r2SCAN+U+rVV10 gives Mn<sub>2</sub>SrTlBr<sub>8</sub> (P-3) a sizes of spin moments (with spin-orbit coupling, Mn) of 4.27 μB and a net spin moment (with spin-orbit coupling) of 9.02 μB per formula unit.
r2SCAN+rVV10 gives O<sub>2</sub>Bi<sub>2</sub>F<sub>6</sub> (Cmce) a sizes of spin moments (with spin-orbit coupling, O) of 0.55 μB.
r2SCAN predicts that IrNaRb<sub>3</sub>O<sub>6</sub> (R-3c) has a sizes of spin moments (with spin-orbit coupling, Ir) of 0.27 μB.
r2SCAN predicts that Ti6TaIn5 (Cmmm) has a sizes of spin moments (with spin-orbit coupling, Ti) of 0.65 μB and a sizes of spin moments (with spin-orbit coupling, Ta) of 0.32 μB.
r2SCAN+U gives W<sub>2</sub>TiCsO<sub>8</sub> (C2/m) a sizes of spin moments (with spin-orbit coupling, Ti) of 0.67 μB.
r2SCAN+U predicts that KAcCuO3 (C2/m) has a sizes of spin moments (with spin-orbit coupling, Cu) of 0.53 μB.
r2SCAN+rVV10 predicts that NpTlLiCl<sub>5</sub> (C2/c) has a sizes of spin moments (with spin-orbit coupling, Np) of 3.55 μB.
r2SCAN+rVV10 gives GdSiTe<sub>3</sub> (R-3) a sizes of spin moments (with spin-orbit coupling, Gd) of 7.02 μB.
r2SCAN predicts that AuCoY<sub>2</sub>C (P4/mmm) has a sizes of spin moments (with spin-orbit coupling, Co) of 1.13 μB.
r2SCAN+rVV10 predicts that Rb3NaNp2Te6 (C2/m) has a sizes of spin moments (with spin-orbit coupling, Np) of 3.10 μB.
r2SCAN gives NpCu<sub>2</sub>Sb<sub>2</sub>O<sub>4</sub>Se<sub>2</sub> (C2/m) a sizes of spin moments (with spin-orbit coupling, Np) of 2.55 μB and a net spin moment (with spin-orbit coupling) of 2.88 μB per formula unit.
r2SCAN gives VFe3Pt4 (Pmma) a sizes of spin moments (with spin-orbit coupling, V) of 1.58 μB, a sizes of spin moments (with spin-orbit coupling, Pt) of 0.29 μB and a net spin moment (with spin-orbit coupling) of 8.76 μB per formula unit.
r2SCAN+U predicts that Sr2CoSnO6 (P4/mmm) has a sizes of spin moments (with spin-orbit coupling, Co) of 2.47 μB.
r2SCAN predicts that IrMn<sub>3</sub> (P4/mmm) has a sizes of spin moments (with spin-orbit coupling, Mn) of 3.67 μB and a net spin moment (with spin-orbit coupling) of 3.71 μB per formula unit.
r2SCAN predicts that MnAgOTe (P4/nmm) has a sizes of spin moments (with spin-orbit coupling, Mn) of 3.74 μB.
r2SCAN predicts that GaInHfSc (P4mm) has a sizes of spin moments (with spin-orbit coupling, Sc) of 0.36 μB and a net spin moment (with spin-orbit coupling) of 0.60 μB per formula unit.